Computed values

Calculations on Ir at an interstitial site in zinc-blende GaAs (charge +2, spin 1/2, about Cs symmetry, nucleus: As with 4 Ga at 2.45 to 2.46 Å, 6.16 Å from the atom with the most spin, mean of 2 alike) with r2SCAN on HSE06 geometries (remark: the isotropic part lacks core polarization; in a test radical the isotropic part was over 25% off the all-electron value) yield an isotropic part of the ⁷⁵As hyperfine interaction of 43.0 MHz and an axial component T of the As-75 hyperfine tensor (A∥ = a_iso + 2T) of 6.36 MHz.
Calculations on an As-vacancy complex (As_Ge–v_Ge) in diamond-cubic Ge [Fd-3m, cubic] (at the measured lattice, charge -2, spin 1/2, about Cs symmetry, nucleus: As with 3 Ge at 2.47 to 2.48 Å, part of the defect, 3.52 Å from the atom with the most spin) with r2SCAN on HSE06 geometries (remark: probably depends on the cell's size; sensitive to the k-mesh; the isotropic part lacks core polarization; in a test radical the isotropic part was over 25% off the all-electron value) yield an isotropic part of the ⁷⁵As hyperfine interaction of 3.09 MHz and an axial component T of the As-75 hyperfine tensor (A∥ = a_iso + 2T) of 0.65 MHz.
With PBEsol on HSE06 geometries, we obtain for the As-Cl pair (As_Si–Cl_C) in 4H-SiC [P63mc, hexagonal] (4H polytype, charge -1, spin 1/2, on the hexagonal site of C and the hexagonal site of Si, about C1 symmetry, nucleus: As with 3 C at 1.91 Å and 3 Si at 2.52 to 2.53 Å, part of the defect, 4.18 Å from the atom with the most spin) (remark: the isotropic part lacks core polarization; in a test radical the isotropic part was over 25% off the all-electron value) an isotropic part of the ⁷⁵As hyperfine interaction of -1.36 MHz and an axial component T of the As-75 hyperfine tensor (A∥ = a_iso + 2T) of -0.01 MHz.